At the DFT (r2SCAN) level, K2NaRhF6(110) surface in No. 225 (5.9 Å film) shows an electron affinity of 2.82 eV. At the DFT (r2SCAN) level, neutral N_i in PbC2N2S2 in No. 15 (28-atom cell, from the pure elements) shows a defect formation energy of 2.11 eV.